[r²SCAN+U] CoAlF5 (C2/m) (remark: has imaginary modes): frequency of the most unstable phonon mode = -51 cm^-1, highest phonon frequency ω_max = 819 cm^-1, highest LO phonon frequency at Γ = 819 cm^-1